1. Sr2LaNbO6 in No. 87: DFT (r2SCAN) volume 15.2 Å³ per atom
2. ordered In0.5Ga0.5N in No. 166, P = 3 GPa: vdW-DF-C09 volume 11.1 Å³ per atom